DFT results

Q: What does ωB97M-V/SMD//B3LYP-D4 give for the intermediate in the aqueous cleavage of the Si-O bond of SiF3-OSO2OH (a cluster model of SiO2 in sulfuric acid) by HF (3 further explicit waters, etchant at 1 mol/L, associative path; at this point: adduct)?
A: The Si-O Wiberg bond order (bond to the leaving group) is 0.47.

Q: What does ωB97M-V/C-PCM//B3LYP-D4 give for the breaking of the W-O bond in a cluster model of WO3, WO2(OH)-OWO2OH, on reaction with HF2⁻ in the aqueous phase (1 M etchant, 6 more waters treated explicitly, bond from the metal to the incoming group forms first) (remark: this method missed its lab check; includes the metal's uptake of water; the metal may hold too few waters; forms with a further bridge, which can be much lower, were left out)?
A: The Gibbs energy of the product complex relative to the separated reactants (25 °C) is -122.7 kJ/mol.

Q: What does RPBE//r2SCAN+rVV10 give for the reaction Ga-N-H* + TaCl5 → Ga-N-TaCl4* + HCl (next cycle's ligand exchange; following N-H* + GaMe3 → N-GaMe2* + CH4 and then N-GaMe2* + NH3 → N-GaMe(NH2)* + CH4 and then N-GaMe(NH2)* + NH3 → N-Ga(NH2)2* + CH4; the grafted Ga is bonded to one N and one NH2 of the surface) on β-Si3N4(0001) with 6.0 NH2 and 6.0 NH per nm² (1.50 nm² cell) (remark: not checked against measurements)?
A: The adsorption energy before reaction (negative if bound) is -0.94 eV, the reaction energy (from the separated reactants to the separated products) is -0.45 eV, the reaction energy (from the separated reactants to the separated products, at the best site found) is -0.57 eV, the reaction energy (from the separated reactants to the adsorbed products, before desorption) is -0.51 eV and the desorption energy of the gaseous product is 0.07 eV.

Q: What does r2SCAN+rVV10 give for the reaction O-InMe2* + MeOH → O-InMe(OMe)* + CH4 (co-reactant's ligand exchange; following O-H* + InMe3 → O-InMe2* + CH4; the grafted In is bonded to one O and one OH of the surface) on (101) surface of α-cristobalite SiO2 with 4.9 Q³ silanols per nm² (A_cell = 1.63 nm²)?
A: The length of the new In-O bond in the product is 2.03 Å and the length of the new H-O bond in the product is 1.02 Å.

Q: What does ωB97X-D3(BJ) give for the gas-phase ligand exchange Ir(acac)3 + BH3 → IrH(acac)2 + BH2OC(CH3)(CHC(CH3)(O)) (acac: acetylacetonate)?
A: The transition-state entropy at 298 K and 1 bar (relative to the separated reactants, singlet path, step 1 of 2) is -148.7 J/(mol K) and the zero-point contribution to the transition-state enthalpy (relative to the separated reactants, singlet path, step 1 of 2) is 12.6 kJ/mol.

Q: What does BEEF-vdW on rescaled rev-vdW-DF2 geometries give for outward diffusion of B at the Al/Ru-terminated RuAl(110) surface (1.3 B atoms/nm², from its most stable site up to 2.15 Å deep to that on the surface) (remark: not checked against measurements)?
A: The overall barrier (without zero-point energy) is 0.29 eV.

Q: What does r2SCAN + T-matrix and Boltzmann transport give for a La substitutional on Ga in α-Ga2O3 in R-3c (neutral charge state, relaxed off-site La, defect density 1e20 cm^-3, orientation-averaged) (remark: this method missed its lab check; the change in the bonds probably reaches beyond the atoms calculated)?
A: The lattice thermal conductivity at 300 K (with only the defect's mass change) is 15.2 W/(m K) and the lattice thermal conductivity at 300 K (with only the defect's force-constant change) is 14.4 W/(m K).

Q: What does LAK on r2SCAN geometries give for BP (F-43m) with S on 1.56% of the P sites (6.7×10²⁰ cm⁻³) (periodic array of neutral dopants, at the undoped r2SCAN lattice, no spin-orbit coupling) (remark: the same calculation in HSE06 missed its lab check)?
A: The theoretical change in the band gap on doping (between the host-like band edges) is -0.024 eV.

Task: estimate the r²SCAN result for H solutes at the coherent Σ3 (112) twin, tilt axis [1-10], in bcc W (1.36 at/nm² of solute) (remark: this method missed its lab check).
Answer: segregation energy from its most stable site in bulk W (negative if bound) (most stable site) -0.65 eV

Q: What does r²SCAN give for a Zn atom (bonded to 4 O; 3.51 Å from the defect) at an O vacancy (charge 0; the missing O was bonded to 2 Ga and 1 Zn; nearest metals Ga at 1.5 Å, Ga at 1.7 Å, Zn at 2.0 Å, Zn at 3.5 Å and Ga at 3.6 Å) in amorphous indium gallium zinc oxide with an atomic ratio of In:Ga:Zn = 1:1:2 (remark: not checked against measurements; a learned potential made the glass; with the core hole its sign may differ)?
A: The initial-state Zn 1s binding-energy shift (relative to its element's mean in the defect-free film) is 0.05 eV and the initial-state Zn 1s binding-energy shift (relative to the same atom without the defect) is 0.03 eV.

Q: What does optB88-vdW//rev-vdW-DF2 give for the reaction MoH2Cp2(g) + 2/3 CH3OH(g) → Mo(s) + 10/3 CH3CCH(g) + 2/3 HCHO(g) (remark: this method missed its lab check, putting depositions too far uphill)?
A: The electronic reaction energy is 4.86 eV, the reaction free energy with each gas at 1 bar (200 °C) is 2.47 eV, the reaction free energy with each gas at 1 bar (300 °C) is 2.00 eV and the reaction free energy with each gas at 1 bar (400 °C) is 1.54 eV.

Task: estimate the rev-vdW-DF2//r2SCAN+rVV10 result for hexafluoroacetylacetone (enol) adsorbed on bare monoclinic HfO2(001) (adsorbed as the whole molecule, 0.95 per square nanometre) (remark: not checked against measurements; the surface is metastable, as it has a lower form; at best metastable, as a reacted form is lower in r2SCAN+rVV10; a bond of the surface opens).
Answer: adsorption energy (negative if bound) -2.76 eV